Calculated properties

Sr4Al6O13 (I-43m); r²SCAN; bulk modulus B_0: 93 GPa
VSiO3 (R-3), neutral missing vanadium atom (Va_V); r2SCAN+U; change in total cell magnetization due to one vacancy: 1 Bohr magnetons
strontium indium tin oxide (Sr8InSn7O24) (P-1); r2SCANh; density: 6.35 g/cc; energy relative to competing phases: 38 meV per atom
potassium hafnium oxide (K2HfO3) (P63/mcm); an optimally tuned hybrid with spin-orbit coupling; calculated energy gap: 6.89 eV
calcium neodymium scandium oxide (CaNdSc4O8) (P21/c), (0 0 1)-oriented surface; r²SCAN; E_surf: 1.22 J m⁻²
intermetallic NiCu2Au5 (Pbam), (1 1 0)-oriented surface, non-spin-polarized; r²SCAN; E_surf: 1.23 J m⁻²
TeSO6 (C2/m); r²SCAN; net spin moment: 0.00 μ_B/atom
W11HfLu7SbO48 (P1); r²SCAN; energy relative to competing phases: 22 meV per atom
Ga8In9Cu18GdO36 (P-3m1); r²SCAN; bulk modulus B_0: 148 GPa
barium lanthanum copper silicide (Ba2LaCu2Si2) (R-3m); r2SCAN+rVV10; heat of formation: -0.46 eV atom⁻¹
scandium titanium nitride (Sc2Ti4N5) (C2/m); r²SCAN; V/N: 11.0 Å^3/atom
hexagonal zirconium monophosphide, (10-10)-oriented surface; r²SCAN; E_surf: 1.37 J m⁻²